DFT results

DFT (PBEsol) predicts that orthorhombic Pd₂Mn₂PtNi₂ (space group No. 38) (remark: not the ground state) has an average distance from Mn to its 12 nearest neighbors of 2.675 angstrom.
DFT (PBEsol) gives orthorhombic Ti₅Mn₃In (space group No. 44) an average distance from Mn to its 12 nearest neighbors of 2.721 angstrom.
r2SCAN meta-GGA gives monoclinic ZrMnIn₃ (space group No. 10) (remark: not the ground state) an average distance from Mn to its 12 nearest neighbors of 3.080 angstrom and an average distance from Zr to its 12 nearest neighbors of 3.133 angstrom.